DFT results

LDA predicts that Cr4Mo5 (space group #139) has a calculated bandgap energy of 0.0 eV. r²SCAN predicts that CaMgO6Ti2 (space group #26) has a crystallographic density Dx of 4.03 g/cm^3, a formation energy ΔEcp relative to the most competing phases of 65 meV/atom and a cohesive energy Ec of 6.30 eV per atom. HSE gives Cu2GeS2Te (space group #8) a crystallographic density Dx of 5.11 g/cm^3. revTPSS predicts that Ag5MgSr (space group #119) has a mean atomic volume of 20 Å^3/atom. r²SCAN predicts that the neutral Mg vacancy in BiKMg (space group #129) (μ_Mg at the Mg-rich limit) has a defect formation enthalpy ΔHf of 2.5 eV. r2SCAN+rVV10 gives Hg12Mg3Se16W (space group #217) (remark: the magnetic order is undecided) a net magnetic moment μ of 0.0 Bohr magnetons per atom. r²SCAN predicts that a (1 1 1)-oriented surface of PtSbTi6 (space group #200) has a work function φ of 3.5 eV. r²SCAN gives Nb7Re (space group #139) a calculated bandgap energy of 0.0 eV. r²SCAN gives MgN3Zr2 (space group #12) an average surface energy of the equilibrium crystal shape of 1.362 J m-2, a Wulff shape flatness of 1, a Wulff shape elongation of 1.02, a Wadell sphericity of the Wulff polyhedron of 0.81 and an energy of formation for a particle 5 nanometres in size of -1.567 eV per atom. r²SCAN gives rock-salt ZrC (space group Fm-3m) (no spin) a crystallographic density Dx of 6.55 g/cm^3, a cohesive energy Ec of 7.65 eV per atom and a DOS at the Fermi level of 0.128 per eV per atom. Experimentally, ZrC (cubic, Fm-3m) has a density of 6.73 g/cm³ (293 K) and a cohesive energy of 7.92 eV per atom (atomization energy from thermochemical data at 298 K). r2SCAN+rVV10 predicts that Br6KU (space group #148) has a ΔHf of -1.6 eV per atom. HSE predicts that Cr2O11Ta2 (space group #166) has a calculated min. direct gap of 3.18 eV and a calculated Eg^SOC of 3.11 eV.